First-principles data

| compound | space group | theory | remark | hole mass (harmonic mean over directions) [m_e] |
|---|---|---|---|---|
| ordered Ba0.5Sr0.5HfO3 | Fm-3m, No. 225 | revPBE | doubtful | 1.287 |